formula	space group	case	theory	remark	result
rhombohedral BaMnFeP2O8	R3, #146	-	r2SCAN	not the ground state; doubtful: two programs disagree under PBEsol	formation energy per atom -2.52 eV/atom
hexagonal AuCN	P6mm, #183	-	MGGAC	-	me* 0.28 m_0
rock-salt CdTe	-	ε_biax = +1.5% in the (111) plane	HSE06	-	near-Fermi-level density of states (DOS, window half-width ≈ 0.2 eV) 0.310 states/eV per atom; ⟨vF⟩ 5.192 10⁵ m/s; strain energy 1.916 meV per atom; mean biaxial stress (tension positive) 1.182 GPa
monoclinic MgTe2O5	C2/c, #15	-	SevenNet-l3i5+D3(BJ) (machine-learned potential)	-	formation energy per atom -1.55 eV/atom
cubic BaSrHf2O6	Fm-3m, #225	-	LDA	doubtful	hole eff. mass (directional harmonic avg.) 1.187 m_0
Sr2Mg2SiGe	Ima2	-	HSE06	doubtful: it includes the strain energy of another functional's geometry	relative energy vs. P4mm ordering -0.084 meV per atom
RbBrI6	R-3m	-	HLE16	doubtful	median energy of optical transitions 2.665 eV
cubic Mg6SnO8	Fm-3m, #225	ε_biax = +1.5% in the (001) plane	r2SCAN	-	me* 0.36 m_0
monoclinic Cu2ZrS3	P21/m, #11	-	r²SCAN+D3(BJ)	-	V/N 18.9 Å³ per atom
trigonal CoAuPd4Sn6	P-3m1, #164	-	PBEsol	-	near-Fermi-level density of states (DOS, window half-width ≈ 0.4 eV) 0.483 states/eV per atom
orthorhombic Co2O	Pnnm, #58	-	MS0	doubtful: the cell isn't fully relaxed	V/N 10.6 Å³ per atom
Ba6SnO8	Fm-3m	+1.5% biaxial strain in the (001) plane	HSE06	-	V/N 21.1 Å³ per atom